Calculated properties

Formula, Space group, Method, Theoretical band-gap energy [eV]
K₂HSI, "P2₁/m, monoclinic", r²SCANh, 4.7